Calculated properties

hexagonal Zr3CuAl3Si2 (10-10) surface (P-62m, no. 189), slab thickness = 11.6 Å / optB88-vdW (remark: doubtful: it includes the strain energy of another functional's geometry) / specific surface energy: 1.88 J/m2
trigonal ZnHfN2 (11-20) surface (P3m1, no. 156), slab thickness = 8.1 Å / DFT-PBEsol / specific surface energy: 1.70 J/m2
orthorhombic AuAgCu2 (110) surface (Pmmm, no. 47), slab thickness = 8.8 Å / PET-OMat-S (machine-learned potential) / specific surface energy: 0.96 J/m2
orthorhombic HfIn2 (010) surface (Cmmm, no. 65), slab thickness = 6.7 Å / DFT-r2SCAN / specific surface energy: 1.24 J/m2
monoclinic Ba2ZnNAs (010) surface (P21/m, no. 11), slab thickness = 6.2 Å / BEEF-vdW (remark: doubtful: it includes the strain energy of another functional's geometry) / specific surface energy: 0.81 J/m2
hexagonal BaAg2Al (10-10) surface (P63/mmc, no. 194), slab thickness = 4.0 Å / HSE03+SOC (remark: doubtful: it includes the strain energy of another functional's geometry) / specific surface energy: 0.81 J/m2
tetragonal argentic fluoride (101) surface (I4/mcm, no. 140), slab thickness = 6.1 Å / vdW-DF-cx / specific surface energy: 0.42 J/m2
orthorhombic La2YRhPd2Sn3 (010) surface (Amm2, no. 38), slab thickness = 13.1 Å / DFT-r2SCAN / specific surface energy: 1.13 J/m2
tetragonal YTaGe (100) surface (P4/nmm, no. 129), slab thickness = 4.0 Å / vdW-DF3-opt1 (remark: doubtful: it includes the strain energy of another functional's geometry) / specific surface energy: 1.92 J/m2
tetragonal YRh3P (100) surface (I4mm, no. 107), slab thickness = 3.9 Å / PET-OMAD-S (machine-learned potential) / specific surface energy: 1.75 J/m2
Ca2MgAu (P4/mmm), (110) surface, 5.1 Å film / sX-LDA (remark: doubtful: it includes the strain energy of another functional's geometry) / specific surface energy: 0.58 J/m2
tetragonal KLiZnTe2 (100) surface (I-4m2, no. 119), slab thickness = 8.7 Å / r²SCAN+D3(BJ)-ATM / specific surface energy: 0.44 J/m2
Ni3Cu2Al (P-3m1), (0001) surface, 18.5 Å film / r²SCAN+rVV10 / specific surface energy: 2.42 J/m2
LaCuO3 (Ama2), (010) surface, 19.0 Å film / vdW-DF3-opt1 (remark: doubtful: it includes the strain energy of another functional's geometry) / specific surface energy: 1.16 J/m2
monoclinic disilicon carbide (010) surface (P2/m, no. 10), slab thickness = 7.7 Å / BLYP (remark: doubtful: it includes the strain energy of another functional's geometry) / specific surface energy: 1.73 J/m2
tetragonal Zr5C2N3 (110) surface (I4/mmm, no. 139), slab thickness = 6.9 Å / r²SCAN+rVV10 / specific surface energy: 1.87 J/m2
rhombohedral Ta6V7 (10-11) surface (R-3m, no. 166), slab thickness = 8.5 Å / DFT-HSE06 (remark: doubtful: it includes the strain energy of another functional's geometry) / specific surface energy: 2.94 J/m2
HfV2P (Cmcm), (100) surface, 6.7 Å film / DFT-HSE06 (remark: doubtful: it includes the strain energy of another functional's geometry) / specific surface energy: 2.82 J/m2
orthorhombic V3Mo (001) surface (Cmcm, no. 63), slab thickness = 4.3 Å / r²SCAN+D3(BJ) / specific surface energy: 3.29 J/m2
Rb2LiCrI6 (P-3m1), (10-10) surface, 20.5 Å film / DFT (LDA) (remark: doubtful: it includes the strain energy of another functional's geometry) / specific surface energy: 0.10 J/m2
orthorhombic Ga2NP (110) surface (Pmc21, no. 26), slab thickness = 9.1 Å / PET-OMAD-S (machine-learned potential) / specific surface energy: 0.76 J/m2
rhombohedral Hf2ZrN2 (11-20) surface (R3m, no. 160), slab thickness = 11.2 Å / DFT-r2SCAN / specific surface energy: 2.38 J/m2
RhPdAs (P-62m), (10-10) surface, 16.7 Å film / mBEEF (remark: doubtful: it includes the strain energy of another functional's geometry) / specific surface energy: 1.34 J/m2
tetragonal WNi2Cu (110) surface (P4/mmm, no. 123), slab thickness = 3.8 Å / r²SCAN+rVV10 (remark: doubtful: it includes the strain energy of another functional's geometry) / specific surface energy: 2.85 J/m2
tetragonal LaRuAsO (100) surface (P4/nmm, no. 129), slab thickness = 4.1 Å / DFT-HSE06 (remark: doubtful: it includes the strain energy of another functional's geometry) / specific surface energy: 1.32 J/m2
AlNbC2 (R-3m), (11-20) surface, 9.3 Å film / DFT (LDA) (remark: doubtful: it includes the strain energy of another functional's geometry) / specific surface energy: 3.04 J/m2
tetragonal Ba4SbTe2Br (100) surface (I4/mmm, no. 139), slab thickness = 13.8 Å / DFT-HSE06 / specific surface energy: 0.27 J/m2
NaFeH3 (P63/mmc), (11-20) surface, 5.0 Å film / PET-OMat-S (machine-learned potential) / specific surface energy: 0.33 J/m2
tetragonal Hf5Mn4Fe (101) surface (P4/mmm, no. 123), slab thickness = 12.2 Å / SevenNet-0 (machine-learned potential) / specific surface energy: 2.53 J/m2
RbCaCl3 (R3c), (11-20) surface, 3.8 Å film / DFT-PBEsol / specific surface energy: 0.27 J/m2
monoclinic Ag2Zn2TeO6 (010) surface (C2/m, no. 12), slab thickness = 9.2 Å / r²SCAN+D3(BJ) / specific surface energy: 0.87 J/m2
Y5ScAl4 (P4/mmm), (110) surface, 10.1 Å film / BEEF-vdW (remark: doubtful: it includes the strain energy of another functional's geometry) / specific surface energy: 1.19 J/m2